formula; case; method; remark; result
Ru(C₂H₅)(CO)₂_ads on ruthenium (101̄1); -; optB88-vdW//rev-vdW-DF2; "the same calculation in rev-vdW-DF2 missed its lab check; some starts fell apart, so it may be short-lived"; E_f (vs. Ru(s), CH₄(g), H₂O(g), H₂(g)) 2.77 eV
BH2 adsorbed on Mo(110) precovered with 8.9 Cl per nm²; 1.12 nm² cell; rev-vdW-DF2; "this method missed its lab check on clean surfaces; the layer rearranges into a higher form than its reference, and a lower one may exist"; "formation energy w.r.t. BH₃(g) + H₂(g) -1.25 eV; change in adsorbate binding energy from the clean surface (positive = weakened, negative = strengthened) 1.21 eV"